Calculated properties

optB88-vdW predicts that the rubidium scandium silver bromide Rb$_2$ScAgBr$_6$ (Fm$\bar{3}$m) ((111) biaxial strain, ε = +4.5%) has a hole mass (harmonic mean over directions) of 0.762 m_e.
DFT-r2SCAN predicts that ZnCdGeSiO6 (R3) (+1% uniaxial strain along [0001]) (remark: doubtful) has a hole mass (harmonic mean over directions) of 2.344 m_e.
revTPSS predicts that MgPbSeTe (P3m1) has a hole mass (harmonic mean over directions) of 0.481 m_e.
DFT-r2SCAN predicts that SnCdPSb (R3m) (remark: doubtful: the gap is so narrow that the bands may be inverted) has a hole mass (harmonic mean over directions) of 0.090 m_e.
DFT-PBEsol predicts that the scandium calcium tantalum oxide ScCa$_2$TaO$_6$ (Pmm2) (at the lattice parameters of ScPb$_2$TaO$_6$) (remark: doubtful) has a hole mass (harmonic mean over directions) of 1.554 m_e.
DFT-PBE predicts that TiO$_2$ (anatase) has a hole mass (harmonic mean over directions) of 1.466 m_e. When it is measured, the hole mass is 0.8 m_e (anatase).
DFT-PBE predicts that InScSi$_2$O$_7$ (C2) (+2.25% [010]/[001] shear strain) has a hole mass (harmonic mean over directions) of 2.507 m_e.
PBE+D4 gives ordered InP$_{0.8}$As$_{0.2}$ (I$\bar{4}$m2) a hole mass (harmonic mean over directions) of 0.079 m_e.
mBJ gives the potassium sodium gold arsenide K$_3$Na$_3$Au$_6$As$_4$ (Cm) a hole mass (harmonic mean over directions) of 0.304 m_e.
DFT-PBEsol gives the lanthanum yttrium aluminum oxide LaYAl$_2$O$_6$ (I$\bar{4}$2m) ((001) biaxial strain, ε = +1.6%) (remark: doubtful) a hole mass (harmonic mean over directions) of 2.286 m_e.
AM05 predicts that MgSnS3 (P1) has a hole mass (harmonic mean over directions) of 0.837 m_e.
optB88-vdW gives BaSrTi2O6 (R3m) (-0.8% biaxial strain in the (0001) plane) (remark: doubtful) a hole mass (harmonic mean over directions) of 1.621 m_e.
WC predicts that the gallium aluminum phosphide GaAl$_2$P$_3$ (P3m1) has a hole mass (harmonic mean over directions) of 0.276 m_e.
DFT (LDA) gives the lead cadmium oxide PbCdO$_2$ (P4mm) (remark: doubtful) a hole mass (harmonic mean over directions) of 0.666 m_e.
LAK predicts that Pb$_2$Si$_3$C$_5$ (C2) has a hole mass (harmonic mean over directions) of 0.574 m_e.
rev-vdW-DF2 predicts that PHF2 (P212121) (-0.75% biaxial strain in the (001) plane) (remark: doubtful) has a hole mass (harmonic mean over directions) of 1.501 m_e.